DFT results

We ran PBEsol (partly with r2SCAN force constants) + T-matrix and Boltzmann transport on C-site Mn in 3C-silicon carbide (space group F-43m) (charge state +1, 2 unpaired electrons, off-site Mn resembling a vacancy-interstitial pair, free-carrier scattering neglected, defect concentration 1 × 10²⁰ cm⁻³) (remark: the same calculation in r2SCAN missed its lab check on dopants that give free carriers; leaves out scattering by the defect's spin or reorientation; from a small supercell, whose images affect the defect strongly) and found that its average phonon-defect scattering rate at 2 THz due to the mass difference only is 0.20 ns⁻¹, its average phonon-defect scattering rate at 3 THz due to the mass difference only is 1.2 ns⁻¹, its average phonon-defect scattering rate at 4 THz due to the mass difference only is 5.5 ns⁻¹, its average phonon-defect scattering rate at 6 THz due to the mass difference only is 77 ns⁻¹, its average phonon-defect scattering rate at 8 THz due to the mass difference only is 93 ns⁻¹ and its average phonon-defect scattering rate at 12 THz due to the mass difference only is 47 ns⁻¹.